Calculated properties

Formula & Space group & Case & Theory & Result \\
\hline
GeS2 & P42/nmc & sheet, 3 layers & PBE+D3(BJ) & conduction band minimum below the vacuum level 4.40 eV \\
Al$_2$CoRu & P4/mmm, No. 123 & - & PET-MAD-S 1.6 (machine-learned potential) & volume 12.4 Å^3/atom \\